First-principles data

| Formula | Symmetry | Theory | Result |
|---|---|---|---|
| Ba$_{2}$SrNbO$_{5}$(OH) | Cm | r2SCAN meta-GGA | calculated density 5.47 g/cm^3; energy above the convex hull of competing phases 27 meV atom⁻¹; cohesion energy 5.74 eV per atom |
| Tl$_{2}$Ni$_{3}$IrTe$_{6}$ | P-3m1 | r2SCAN+rVV10 | calculated density 8.94 g/cm^3; energy above the convex hull of competing phases 24 meV atom⁻¹; cohesion energy 3.76 eV per atom; electronic DOS g(E$_{F}$) 0.25 per eV per atom |